First-principles data

Within hybrid DFT (HSE06), the C_Si–H complex near the interface between SiO₂ and the polar faces of 4H-SiC (0.8 Å deep in 4H-SiC, interface 1, Si-face (0001) 4H-SiC/SiO₂) (remark: one site in one model; the passivant doesn't stay bonded at the defect) is found to have a total spin magnetization in charge state 0 of 1 μB and a highest Hirshfeld atomic spin density, on C, q = 0 of 0.65 μB.